Simulation summary

CsOs2O6 [I4_1/amd, No. 141], nitrogen incorporated on the oxygen sublattice, 1 in 24; PBEsol; substitution energy E_sub 2.2 eV
WGeSi [Fmm2, No. 42], neutral germanium antisite on the silicon site (next to 3 Ge, 2 Si and 5 W), 27-atom cell, from the pure elements; PBE; ΔE_f 0.6 eV
3R-niobium disulphide, atomically thin sheet, 3 layers; PBE+D3(BJ); average nearest-neighbor distance 2.467 Å; height difference Δz between the highest and lowest atoms 14.99 Å; average spacing between neighboring layers 5.927 Å
GST-124 [R3m, No. 160], atomically thin sheet, 1 layer; r2SCAN (remark: doubtful: it includes the strain energy of another functional's geometry); formation enthalpy -0.1 eV/atom
HfTaNbC3 [P3m1, No. 156], neutral native carbon interstitial, 24-atom cell, from the pure elements; rev-vdW-DF2 (remark: doubtful: it includes the strain energy of another functional's geometry); ΔE_f 4.6 eV
Ta2NbTe6 [Cm, No. 8]; PET-OMAD-S (machine-learned potential) (remark: without LO-TO splitting); highest Γ-point phonon frequency 263 cm-1
c-elemental silicon (111), 15.8 Å film, hydrogen-capped; PBE; calculated smallest direct gap 1.599 eV; vs expt.: bulk Si (Fd-3m): smallest direct gap = 3.5 eV (approximate value)
Ba2SbVO6 [Pm]; PET-OMat-S (machine-learned potential) (remark: doubtful: it relaxed to a cell whose proportions differ from the given one's by over 8%); volume per atom 18 Å^3/atom
SrCaN (110) [P2/m, No. 10], 6.3 Å film; PBEsol; mean density of states in a window of roughly ±0.2 eV centred on E_F 0.422 states/eV per atom
CoWP [Pnma], (001) surface, 13.4 Å film; r2SCAN; mean density of states in a window of roughly ±0.2 eV centred on E_F 0.588 states/eV per atom
In2PSb [R3m], neutral In vacancy (next to 1 P and 3 Sb), 32-atom cell, from the pure elements; PBEsol+D3 (remark: doubtful: it includes the strain energy of another functional's geometry); ΔE_f 1.7 eV
Hf8C5 [R-3m, No. 166], neutral vacant carbon site (site 3 of 3), 26-atom cell, C-rich; r2SCAN (remark: doubtful: it includes the strain energy of another functional's geometry); ΔE_f 2.5 eV